{"formula": "MnSn₃", "sg": "P1̄", "xc": "r²SCAN", "shear modulus G [GPa]": 17, "modulus of elasticity [GPa]": 45}
{"formula": "Sc2GeSe", "sg": "I41/amd", "case": "(100) surface, slab: large", "xc": "r²SCAN", "DFT-r2SCAN adsorption energy of atomic oxygen [eV]": -0.85}
{"formula": "BaCo₃O₆", "sg": "Cmcm", "xc": "r2SCAN+rVV10", "compression modulus [GPa]": 128}
{"formula": "BaSc₃InON", "sg": "P4/nmm", "case": "(001)-oriented surface", "xc": "r²SCAN", "surface formation energy [J/m²]": 0.2}